Calculated properties

Within ωB97X-D3(BJ), the initial complex formed between ScBr2Cl and HCl in the gas phase before protolytic cleavage to ScBrCl2 and HBr (singlet state) is found to have a Sc-Br internuclear distance for the bond broken in going from reactants to products of 2.45 angstrom, a bond order (Mayer) of the Sc–Br bond broken on going from reactants to products of 1.00, a H-Cl internuclear distance for the bond broken in going from reactants to products of 1.30 angstrom, a bond order (Mayer) of the H–Cl bond broken on going from reactants to products of 0.91, a d(Sc–Cl) for the bond formed by the reaction of 2.64 angstrom and a Sc–Cl Mayer BO (bond made in the reaction) of 0.39.
the ligand-exchange reaction ScBr3 + Al(N(CH3)2)3 → Sc(N(CH3)2)Br2 + Al(N(CH3)2)2Br in the gas phase was studied in ωB97X-D3(BJ), where its reacting Sc-Br bond length in reactant 1 equals 2.41 angstrom, its Mayer bond order of the reacting Sc-Br bond in the first reactant equals 1.12, its net charge on the Sc atom in reactant 1 by Hirshfeld partitioning equals 0.59 e, its length of the reacting Al–N bond in the second reactant equals 1.78 angstrom, its Mayer bond index for the Al-N bond that reacts in the second reactant equals 1.11 and its Hirshfeld (stockholder) charge of aluminum in the second reactant equals 0.58 e.